Computed values

At the r2SCAN ΔSCF on r2SCAN+rVV10 geometries level, a surface Zr atom (bonded to 6 O, and to Cl of the adsorbate; 1.4 Å below the adsorbate-free surface's top heavy atom; one of 4 alike) beside the adsorbed product of the step HfCl3* → HfCl2* + Cl* (earlier: HfCl4 dissociates at its bond to Cl) on bare monoclinic ZrO2(-111) (coverage 0.75 per nm²) (remark: its lab check passed, but had no case like this; its calibration, in a metal, may not carry over; the product may have lower forms; less sure for a transition metal in a compound) shows a core-level Zr 3d5/2 binding energy (from the vacuum level of the adsorbate-free surface, calibrated to one measured line) of 186.91 eV.